Calculated properties

| Crystal | Symmetry | Functional | Remark | E_f [eV atom⁻¹] | measured |
|---|---|---|---|---|---|
| L12 MnNi3 | Pm-3m | PBEsol | - | -0.08 | - |
| chalcopyrite copper gallium selenide | - | r²SCAN | doubtful: it includes the strain energy of another functional's geometry | -0.57 | formation enthalpy -316.6 kJ/mol |